Formula & Symmetry & Functional & Remark & Formation energy [eV atom⁻¹] \\
\hline
ordered Sr$_{2}$Zn$_{0.5}$Cd$_{0.5}$Si$_{2}$OS$_{6}$ & #81 & r²SCAN & - & -1.72 \\
C$_{12}$H$_{10}$I$_{2}$CdN$_{2}$O$_{4}$ & #2 & GGA-PBEsol & doubtful: it includes the strain energy of another functional's geometry & -0.38 \\
Y$_{3}$Co$_{7}$Pt$_{2}$ & #166 & GGA-PBEsol & - & -0.32 \\
HgPbZn$_{2}$Te$_{4}$ & #12 & LDA & doubtful: it includes the strain energy of another functional's geometry & -0.16 \\
Ta$_{3}$Co$_{4}$Al & #123 & SCAN & doubtful: it includes the strain energy of another functional's geometry & -0.27 \\
Mo$_{2}$Mn$_{3}$Al & #65 & r²SCAN & - & 0.07 \\
Cr$_{3}$Fe & #194 & GGA-PBEsol & - & 0.28 \\
CaPbMo$_{2}$O$_{8}$ & #82 & vdW-DF-C09 & doubtful: it includes the strain energy of another functional's geometry & -2.40 \\
Cs$_{2}$InF$_{5}$ & #123 & vdW-DF2 & - & -2.91 \\
In$_{3}$N$_{2}$P & #36 & HSE & - & -0.02 \\
NbNiSi & #129 & GGA-PBEsol & - & -0.76 \\
SrPtAu$_{4}$ & #187 & r²SCAN & - & -0.50 \\
PbGeTeO6 & P-6c2 & GGA-PBEsol & - & -1.42 \\
MgAgCl3 & R-3 & r²SCAN & - & -1.52 \\
AuBiOSe & #129 & HSE & - & -0.51 \\
Cd4SnSTe4 & R-3m & r²SCAN & - & -0.41 \\